DFT results

| Compound | Space group | System | Theory | Lowest optical phonon at the zone centre (negative if imaginary) [cm⁻¹] |
|---|---|---|---|---|
| hexagonal-diamond Ge | P63/mmc | +3.6% biaxial strain in the (10-10) plane, other dimensions held | r²SCAN | 62.86 |
| Sn6SiC5 | Cm | - | PET-OMAD-S (machine-learned potential) | -386.5 |
| MnNiC$_2$O$_6$ | R$\bar{3}$ | - | PET-OMat-S (machine-learned potential) | 174.4 |
| GaP | P63mc | on the lattice of GaAs | LDA | 84.85 |
| ordered Sr$_{0.5}$Ba$_{0.5}$HfO$_3$ | P4/mmm | (110)-plane biaxial strain: +1.6% | CHGNet 0.3.0 (machine-learned potential) | 18.29 |
| ordered MoTe$_{1.5}$S$_{0.5}$ | - | freestanding sheet, biaxial strain ε$_∥$ = +4.8% | PBEsol | 78.93 |
| LaScO3 | P3m1 | - | r²SCAN | 130.1 |
| RbBaInP$_2$ | P$\bar{4}$m2 | - | PET-MAD-S 1.6 (machine-learned potential) | -70.36 |
| LaZn$_3$Si$_2$ | P6/mmm | - | SevenNet-l3i5 (machine-learned potential) | 55.61 |
| beta-TeO$_3$ | - | - | PBEsol | 199.7 |
| ScAl3C3 | P63/mmc | +2.25% biaxial strain in the (0001) plane | PET-OMAD-S (machine-learned potential) | 36.81 |
| Pb2SSe | P4/mmm | - | PBEsol | 21.74 |
| HfSiTe | - | freestanding sheet, biaxial strain ε$_∥$ = +1% | PBEsol | 59.20 |
| ordered W$_{0.5}$Mo$_{0.5}$S$_{1.5}$Te$_{0.5}$ | P3m1 | - | PBE+D3(BJ) | 33.96 |
| CdCl2-type NiCl$_2$ | - | - | r2SCAN+rVV10 | 176.8 |
| Sb4SeTe5 | P1 | - | PET-OMat-S+D3(BJ) (machine-learned potential) | 40.26 |
| ordered WSe$_{0.5}$Te$_{1.5}$ | P3m1 | 4.5 GPa | PBE+D3(BJ) | 38.04 |
| BaTiO$_3$ | R$\bar{3}$ | - | PBE | 105.7 |
| HfTiCr2N4 | P2/m | - | SevenNet-l3i5 (machine-learned potential) | -77.70 |
| TaNb | Cmmm | - | SevenNet-l3i5 (machine-learned potential) | 99.62 |
| GaSc5N6 | P-3m1 | - | MACE-MPA-0 (machine-learned potential) | 86.03 |
| InAlP2 | P-4m2 | -0.5% uniaxial strain along [110] | GFN1-xTB (tight binding) | 66.94 |
| ordered HgSe$_{0.25}$Te$_{0.75}$ | P3m1 | lattice parameters set to Cd$_4$SeTe$_3$ values | SevenNet-l3i5 (machine-learned potential) | 16.35 |
| In$_2$AlSbAs$_2$ | Imm2 | lattice parameters set to In$_2$GaSbAs$_2$ values | PBEsol | 48.86 |